Computed values

[DFT-PBEsol] orthorhombic W₇Co (Cmmm): net spin moment = 0.2 μ_B/atom
[DFT-PBEsol] cubic ordered Cd₀.₂₅Zn₀.₇₅Se (P-43m), same cell size and shape as CdZn₃S₄: average nearest-neighbor distance ⟨dNN⟩ = 2.355 angstrom, average Se-site bond length (4 nearest neighbors) = 2.374 angstrom
[rev-vdW-DF2] orthorhombic AlB₃N₄ (Pmm2): ΔEf = -0.9 eV atom⁻¹
[DFT-PBE] beta-GaN, +0.75% (001) biaxial strain: lowest zone-center optical phonon frequency (negative if imaginary) = 508.6 1/cm, mean clamped-ion dielectric constant = 6.205, n_avg (long-wavelength limit, mean over directions) = 2.491 [experiment: unstrained GaN (zinc blende, F-43m): electronic permittivity = 5.35 (single crystal, 300 K); unstrained GaN (zincblende, F-43m): refractive index = 2.5 (at 413 nm)]
[DFT-r2SCAN] trigonal ScCu₂InO₄ (P-3m1), +3% (0001) biaxial strain: atomic volume = 14 Å3/atom
[DFT-PBE] tetragonal ScYAl₂O₆ (P4/mmm): ΔEf = -3.0 eV atom⁻¹
[DFT-PBE] monoclinic PdPtSi₂ (P2₁/m): atomic volume = 15 Å3/atom
[r2SCAN+D3(BJ)] tetragonal YSc₂GaN₄ (I4/mmm): bulk modulus = 201 GPa
[DFT (LDA)] orthorhombic ordered Zr₀.₂₅Ti₀.₇₅N (Cmmm), +1.6% (001) biaxial strain: D(E) averaged from about 0.2 eV below to about 0.2 eV above EF = 0.436 states/eV per atom
[DFT-PBEsol] monoclinic Cd₃S₂Se (P2/m), -2.4% (001) biaxial strain: longest Cd bond length in the first coordination shell = 2.773 angstrom, lattice strain perpendicular to the (001) planes = 2.336 %
[DFT-PBE] rhombohedral Mg₂PbZnTe₄ (R3m), same cell size and shape as Mg₂HgZnTe₄: average nearest-neighbor distance ⟨dNN⟩ = 2.746 angstrom, average Pb-site bond length (4 nearest neighbors) = 3.071 angstrom
[MACE-MPA-0+D3(BJ) (machine-learned potential)] MgSnN2 (P3m1), -3% biaxial strain in the (0001) plane, other dimensions held (remark: without LO-TO splitting): highest-frequency Γ mode without LO–TO splitting = 683 1/cm